Simulation summary

Calculations on AlZnFe2 (I-4m2) with r2SCAN yield a magnetic moment per atom of 1.25 μB per atom. With optB88-vdW, we obtain for a neutral As interstitial in In7P2As2Sb3 (I-4m2) (28-atom cell, from the pure elements) (remark: doubtful: it includes the strain energy of another functional's geometry) a defect formation energy of 2.38 eV. Calculations on a (0001)-oriented surface of cesium hexachlorocerate(IV) (Cs2CeCl6) (P-3m1) (6.0 Å film) with PBEsol yield a theoretical energy band gap of 1.91 eV. Calculations on AlSr2O4 (I4/mmm) with r2SCAN yield an E_form of -2.90 eV per atom.